Crystal; Space group; experimental value; Theory; Result
tetragonal ScNi₂Ge₃; I4/mmm, tetragonal; -; r²SCAN; "volumetric mass density 6.80 g/cm^3; signed distance to the hull of all other phases (positive above) 31 meV atom⁻¹; cohesive energy per atom 4.66 eV atom⁻¹; Fermi-level density of states 0.48 per eV per atom"
zinc-blende BePo; F-43m; -; HSE; calculated energy band gap 2.24 eV
tetragonal In₂GeTe; I4̄2d, tetragonal; -; r²SCAN; "modulus of rigidity 21 GPa; Young's modulus of elasticity 54 GPa"
rhombohedral YIr₃; R3̄m, rhombohedral; -; the RPA on formation and cohesion (on r²SCAN's orbitals); "RPA atomization energy per atom 7.11 eV atom⁻¹; formation energy in the random phase approximation -0.612 eV atom⁻¹"
ScAsTe; Pnma; -; a photovoltaic cell's simulation (drift-diffusion, with HSE06's gap and AMSET on r²SCAN's bands); "power conversion efficiency under 520 nm laser illumination 1.43 %; fill factor under 520 nm laser illumination 39 %; short-circuit responsivity under a 520 nm laser 419 mA/W; V_oc under 520 nm laser irradiation 0.09 V"
MgFeGe2O6; C2/c; -; r²SCAN+U; bulk modulus 132 GPa
Heusler Pd2MnGe; Fm-3m; saturation moment per atom 0.8 μB (L21, spontaneous magnetisation at 4.2 or 5 K); r²SCAN; magnetic moment 1.08 μB/atom
orthorhombic Sr₃AlAs₃; Cmce, orthorhombic; -; HSE; calculated energy band gap 1.59 eV